With DFT (r2SCAN), we obtain for tetragonal ScAg3Zn4 (P4/mmm, #123) a scandium 3d occupation number per atom of 2.4, an occupied Sc 3d band center relative to the Fermi level of -1.66 eV, a silver 4d occupation number per atom of 9.8, an occupied Ag 4d band center relative to the Fermi level of -5.28 eV, a zinc 3d occupation number per atom of 10 and an occupied Zn 3d band center relative to the Fermi level of -7.66 eV.
Calculations on Rh3Ga2Al2 (R-3m) with DFT (r2SCAN) yield a rhodium 4d occupation number per atom of 8.5, an occupied Rh 4d band center relative to the Fermi level of -2.84 eV, a gallium 4s occupation number per atom of 1.0, an occupied Ga 4s band center relative to the Fermi level of -7.11 eV, a gallium 4p occupation number per atom of 2.0 and an occupied Ga 4p band center relative to the Fermi level of -3.66 eV.
With r2SCAN+U, we obtain for monoclinic Mn2HfF8 (C2/m, #12) a manganese 3d occupation number per atom of 5.1, a band center ε_3d − E_VBM of occupied Mn states of -1.58 eV, a hafnium 5d occupation number per atom of 1.4, a band center ε_5d − E_VBM of occupied Hf states of -5.43 eV, a fluorine 2p occupation number per atom of 5.6 and a band center ε_2p − E_VBM of occupied F states of -4.18 eV.
With DFT (r2SCAN), we obtain for orthorhombic Th2Zn2In (Cmmm, #65) an indium 5s occupation number per atom of 1.2, an occupied In 5s band center relative to the Fermi level of -5.43 eV, an indium 5p occupation number per atom of 2.2 and an occupied In 5p band center relative to the Fermi level of -1.79 eV.
Calculations on Cs2PtNpO6 (I4/mmm) with DFT (r2SCAN) yield a neptunium 5f occupation number per atom of 3.7, a band center ε_5f − E_VBM of occupied Np states of -1.72 eV, an oxygen 2p occupation number per atom of 4.7 and a band center ε_2p − E_VBM of occupied O states of -2.99 eV.
With r2SCAN+rVV10, we obtain for monoclinic BiAlTe3 (P2_1/m, #11) a bismuth 6s occupation number per atom of 2.0, a band center ε_6s − E_VBM of occupied Bi states of -10.90 eV, a bismuth 6p occupation number per atom of 2.6, an aluminum 3p occupation number per atom of 1.8, a tellurium 5s occupation number per atom of 1.8 and a band center ε_5s − E_VBM of occupied Te states of -11.01 eV.
With r2SCAN+rVV10, we obtain for monoclinic MnCrTe4 (P2/m, #10) a manganese 3d occupation number per atom of 5.5, an occupied Mn 3d band center relative to the Fermi level of -3.34 eV, a chromium 3d occupation number per atom of 4.9, an occupied Cr 3d band center relative to the Fermi level of -2.01 eV, a tellurium 5s occupation number per atom of 1.9 and an occupied Te 5s band center relative to the Fermi level of -11.13 eV.
With DFT (r2SCAN), we obtain for monoclinic BaGa2Ge2O8 (C2/c, #15) a barium 5p occupation number per atom of 5.9, a band center ε_5p − E_VBM of occupied Ba states of -9.80 eV, a gallium 4s occupation number per atom of 0.5, a band center ε_4s − E_VBM of occupied Ga states of -5.37 eV, a gallium 4p occupation number per atom of 0.8 and a band center ε_4p − E_VBM of occupied Ga states of -2.82 eV.
Calculations on triclinic Ca2U2O7 (P-1, #2) with r2SCAN+U yield a uranium 6d occupation number per atom of 1.6, a band center ε_6d − E_VBM of occupied U states of -4.52 eV, a uranium 5f occupation number per atom of 2.6, a band center ε_5f − E_VBM of occupied U states of -1.91 eV, an oxygen 2p occupation number per atom of 4.8 and a band center ε_2p − E_VBM of occupied O states of -3.46 eV.
Calculations on triclinic Bi17W3O34 (P1, #1) with r2SCAN+U yield an oxygen 2p occupation number per atom of 5.0 and a band center ε_2p − E_VBM of occupied O states of -3.66 eV.
With DFT (r2SCAN), we obtain for orthorhombic Ba3CuAu3 (Imm2, #44) a barium 5p occupation number per atom of 6.0, an occupied Ba 5p band center relative to the Fermi level of -14.19 eV, a copper 3d occupation number per atom of 9.9, an occupied Cu 3d band center relative to the Fermi level of -2.62 eV, a gold 5d occupation number per atom of 9.8 and an occupied Au 5d band center relative to the Fermi level of -4.62 eV.
With DFT (r2SCAN), we obtain for tetragonal HfGeTe (P4/nmm, #129) a tellurium 5p occupation number per atom of 4.4 and an occupied Te 5p band center relative to the Fermi level of -3.15 eV.
With r2SCAN+rVV10, we obtain for rhombohedral Nd7NiBr12 (R-3, #148) a neodymium 5d occupation number per atom of 2.0, a band center ε_5d − E_VBM of occupied Nd states of -2.93 eV, a nickel 3d occupation number per atom of 8.6, a band center ε_3d − E_VBM of occupied Ni states of -2.37 eV, a bromine 4p occupation number per atom of 5.4 and a band center ε_4p − E_VBM of occupied Br states of -4.94 eV.
With r2SCAN+rVV10, we obtain for monoclinic Sr5CaBr12 (C2/m, #12) a bromine 4p occupation number per atom of 5.8 and a band center ε_4p − E_VBM of occupied Br states of -1.22 eV.
With DFT (r2SCAN), we obtain for cubic BaSrMgTeO6 (F-43m, #216) a barium 5p occupation number per atom of 5.9, a band center ε_5p − E_VBM of occupied Ba states of -10.01 eV, a tellurium 5s occupation number per atom of 0.6, a band center ε_5s − E_VBM of occupied Te states of -9.15 eV, a tellurium 5p occupation number per atom of 1.2 and a band center ε_5p − E_VBM of occupied Te states of -5.20 eV.
With r2SCAN+rVV10, we obtain for RaRe2O8 (P-3m1) a rhenium 5d occupation number per atom of 3.9, a band center ε_5d − E_VBM of occupied Re states of -3.91 eV, an oxygen 2p occupation number per atom of 4.8 and a band center ε_2p − E_VBM of occupied O states of -1.73 eV.
Calculations on G-phase Zr6Ni16Si7 with DFT (r2SCAN) yield a zirconium 4d occupation number per atom of 3.1, an occupied Zr 4d band center relative to the Fermi level of -2.58 eV, a nickel 3d occupation number per atom of 8.9, an occupied Ni 3d band center relative to the Fermi level of -2.32 eV, a silicon 3p occupation number per atom of 3.2 and an occupied Si 3p band center relative to the Fermi level of -4.30 eV.
With DFT (r2SCAN), we obtain for V6FeGa (Pm-3) a vanadium 3d occupation number per atom of 4.0, an occupied V 3d band center relative to the Fermi level of -1.71 eV, an iron 3d occupation number per atom of 6.8, an occupied Fe 3d band center relative to the Fermi level of -2.45 eV, a gallium 4s occupation number per atom of 1.2 and an occupied Ga 4s band center relative to the Fermi level of -7.57 eV.
Calculations on monoclinic LaCrN3 (C2/c, #15) with DFT (r2SCAN) yield a lanthanum 5d occupation number per atom of 1.3, a band center ε_5d − E_VBM of occupied La states of -2.45 eV, a lanthanum 4f occupation number per atom of 0.2, a band center ε_4f − E_VBM of occupied La states of -1.39 eV, a chromium 3d occupation number per atom of 4.2 and a band center ε_3d − E_VBM of occupied Cr states of -3.27 eV.
With DFT (r2SCAN), we obtain for tetragonal Cu2PtGa (P4/mmm, #123) a copper 3d occupation number per atom of 9.7, an occupied Cu 3d band center relative to the Fermi level of -3.29 eV, a platinum 5d occupation number per atom of 9.1, an occupied Pt 5d band center relative to the Fermi level of -4.00 eV, a gallium 4s occupation number per atom of 1.3 and an occupied Ga 4s band center relative to the Fermi level of -7.53 eV.
With r2SCAN+U, we obtain for cubic Ra2FePuO6 (Fm-3m, #225) an iron 3d occupation number per atom of 5.6, a band center ε_3d − E_VBM of occupied Fe states of -5.89 eV, a plutonium 6d occupation number per atom of 1.7, a band center ε_6d − E_VBM of occupied Pu states of -3.41 eV, a plutonium 5f occupation number per atom of 4.7 and a band center ε_5f − E_VBM of occupied Pu states of -1.66 eV.
With DFT (r2SCAN), we obtain for hexagonal ErCo3Ga2 (P6/mmm, #191) an erbium 5d occupation number per atom of 2.2, an occupied Er 5d band center relative to the Fermi level of -2.82 eV, a cobalt 3d occupation number per atom of 7.8, an occupied Co 3d band center relative to the Fermi level of -2.36 eV, a gallium 4s occupation number per atom of 1.1 and an occupied Ga 4s band center relative to the Fermi level of -7.37 eV.
Calculations on LaPd2BiSb (P4/nmm) with DFT (r2SCAN) yield a bismuth 6s occupation number per atom of 1.8, an occupied Bi 6s band center relative to the Fermi level of -11.14 eV, a bismuth 6p occupation number per atom of 3.3, an occupied Bi 6p band center relative to the Fermi level of -3.39 eV, an antimony 5s occupation number per atom of 1.5 and an occupied Sb 5s band center relative to the Fermi level of -10.09 eV.
Calculations on Ba3LaInW2O12 (R3m) with DFT (r2SCAN) yield an indium 5s occupation number per atom of 0.5, a band center ε_5s − E_VBM of occupied In states of -5.56 eV, an indium 5p occupation number per atom of 0.7, a band center ε_5p − E_VBM of occupied In states of -3.53 eV, a tungsten 5d occupation number per atom of 3.1 and a band center ε_5d − E_VBM of occupied W states of -4.00 eV.